Computed values

crystal; space group; theory; remark; ΔEf [eV atom⁻¹]
Hf3ZrPd4Ge4; Cm; PBEsol; -; -0.82
rock salt lead polonide; -; r2SCAN+rVV10; -; -0.34
CaLaPd2As2; P-3m1; HSE06; doubtful: it includes the strain energy of another functional's geometry; -1.32
B₃Hf₆N₂; C2/m, monoclinic; HSE06; doubtful: it includes the strain energy of another functional's geometry; -1.08
Ti3WIr2; P4/mmm; optPBE-vdW; doubtful: it includes the strain energy of another functional's geometry; -0.65
ordered Ba₁.₅Sr₀.₅MgSi₂O₇; Cm, monoclinic; r2SCAN; -; -3.27
Mg₅Zr₄; I4/mmm, tetragonal; rMS-RPBEl; doubtful: it includes the strain energy of another functional's geometry; 0.02
S₃Sr₂Y; P-3m1, trigonal; SevenNet-0 (machine-learned potential); -; -2.06
HfSSe₃Te₂Zr₂; Cm, monoclinic; SevenNet-l3i5 (machine-learned potential); doubtful: it includes the strain energy of another functional's geometry; -1.20
Bi2O2BrI; P4mm; rVV10; -; -1.31
cesium hexafluoroplatinate(IV); P-3m1, trigonal; PBEsol; -; -2.19
Fe₃Pt₄Ti₂; C2/m, monoclinic; PBEsol; -; -0.55